Simulation summary

crystal & space group & theory & result & lab value \\
\hline
CuSeO4 & P-1 & HSE & calculated largest Eg near the Fermi energy 3.769 eV; calculated E_LUMO − E_HOMO 3.769 eV; maximum local spin moment 0.782 Bohr magnetons & CuSeO4 (Pnma): ordered moment 0.9 μB (for Cu, 7.2 K) \\
W2MoS4Te2 & Cm & HSE06+D3 & cell parameter a 16.82 Å; length of lattice vector b 3.256 Å; lattice parameter c 6.857 Å; calculated density 7.766 g/cm3; mean NN distance 2.455 Å; lattice parameter β (conventional cell) 105.4 deg & - \\